N12 predicts that C3 N6 Y2 (space group C2/m) has a theoretical band gap of 2.52 eV.